Calculated properties

r²SCAN+rVV10 shifted to the HSE06 gap run on Br4F2Rb2Zr [C2/m] finished: direct-transition absorption onset at α = 1 × 10⁴ cm⁻¹ = 4.20 eV, calculated onset–gap separation (E_onset − E_gap) = 0.28 eV, direct-transition absorption onset at α = 10 × 10⁴ cm⁻¹ = 4.35 eV, absorption coefficient at 589 nm from direct transitions = 0.00 per μm, photovoltaic efficiency limit of a 0.5 μm film from direct optical transitions = 0.0 %
r²SCAN shifted to the HSE06 gap run on Li2PaCl6 [P42/mnm] finished: direct-transition absorption onset at α = 1 × 10⁴ cm⁻¹ = 3.47 eV, calculated onset–gap separation (E_onset − E_gap) = 0.05 eV, direct-transition absorption onset at α = 10 × 10⁴ cm⁻¹ = 6.54 eV, absorption coefficient at 589 nm from direct transitions = 0.00 per μm, photovoltaic efficiency limit of a 0.5 μm film from direct optical transitions = 0.4 %
DFT (r2SCAN) run on SSnZr3 [Pnma] finished: worst-axis resistivity scaling figure of merit ρ_0 × λ = 43.8 ×10⁻¹⁶ Ω m²
hybrid DFT (HSE06) run on C24H30Cl2N6Pd [P-1] finished: calculated band-gap energy = 4.43 eV